Calculated properties

[r2SCAN+rVV10] Sr2HgBi2 (Cmc21): states at the Fermi level = 0.004 per eV per atom
[DFT (r2SCAN)] Ti3O (Cmmm): field gradient Vzz (O) = 0.79 ×10²¹ V/m², field gradient's asymmetry (O) = 0.99, quadrupole coupling size (O) = 0.489 MHz, highest NQR line (O) = 0.130 MHz
[DFT (r2SCAN)] Ga₃Co₂Zr (Cmcm): electrons per atom (filled shells, Zr 4d) = 3.0, band centre from the Fermi level (filled shells, Zr 4d) = -2.35 eV, electrons per atom (filled shells, Co 3d) = 7.9, band centre from the Fermi level (filled shells, Co 3d) = -1.92 eV, electrons per atom (filled shells, Ga 4s) = 1.1, band centre from the Fermi level (filled shells, Ga 4s) = -7.10 eV
[DFT (r2SCAN)] Ga₂PdY₅ (Pbam): energy of formation = -0.59 eV/atom
[DFT (r2SCAN)] YCu2GaSi (I4mm): resistivity times mean free path along worst axis = 14.5 ×10⁻¹⁶ Ω m²
[DFT (r2SCAN)] Sn₁₀Ir₄Pr₅ (P4/mbm): volume = 24.5 Å³/atom
[DFT (r2SCAN)] Pt₉FeCr₂ (P4/mmm): volume = 14.8 Å³/atom
[r2SCAN+rVV10] KNaCe2Se4 (P2/m): energy above hull = 15 meV/atom, cohesive energy = 4.67 eV/atom, density = 4.63 g/cm³
[r2SCAN+rVV10] C6H11BrN2O (P-1): distance to the next valence band = 0.43 eV
[DFT (r2SCAN)] Mg₃Sc₄ (I4/mmm): mean Bader charge (Mg) = -0.47 e
[r2SCAN+rVV10] NpSr₂KBr₈ (P2/m): sizes of spin moments (with spin-orbit coupling, Np) = 3.63 μB, net spin moment (with spin-orbit coupling) = 3.88 μB per formula unit
[r2SCAN+rVV10 shifted to the HSE06 gap] C₁₆H₁₆N₂O₁₀Zn (P1): refractive index at 589 nm (at 43° from c) = 1.56, refractive index at 589 nm (at 47° from a) = 1.82, refractive index at 589 nm (at 5° from b) = 1.87